Computed values

Formula	Space group	System	Functional	Remark	Peak τ-scaled power factor σS²/τ at 300 K under the constraint abs(S) ≥ 100 μV K⁻¹ [×10¹⁰ W/(m K² s)]
hexagonal WSe₂	P6₃mc	mobile electrons	r2SCAN with spin–orbit coupling	The undoped crystal's own electrons and holes change the coefficient by 10 μV/K or more up to 10¹⁸ per cm³ at 900 K, and the second set's often at heavier doping and lower temperature too. Those values hang on the gap, and on giving electrons and holes the same relaxation time. r2SCAN usually makes a gap too narrow. HSE06 gives these bands a gap of 1.46 eV	14